- P1 S1 Zr1 in P4/nmm: optB86b-vdW atomic volume 17 Å^3/atom
- Nb1 Se6 Ta2 W1 in R3: PBEsol atomic volume 20 Å^3/atom
- Hf2 S3 Sn2 Te5 in P1: r²SCAN+D3(BJ) atomic volume 30 Å^3/atom
- In7Sn2 in P-31m: HSE12s+SOC atomic volume 27 Å^3/atom
- As1 Nb2 P1 in Imm2: HISS atomic volume 16 Å^3/atom
- Ag1 I3 Mg1 in R-3: PBEsol atomic volume 33 Å^3/atom
- As3 Ga1 In4 N2 in Imm2: PBEsol atomic volume 21 Å^3/atom
- GaInAl2O6 in P-3m1: r2SCAN atomic volume 10 Å^3/atom